Computed values

We ran ωB97M(2)//PBE0-D3(BJ) on the gas-phase reaction NiBr2 + H2 → NiHBr + HBr (remark: not checked against measurements; the program warned about an electronic state) and found that its reaction enthalpy at 298 K is 157.2 kJ mol⁻¹.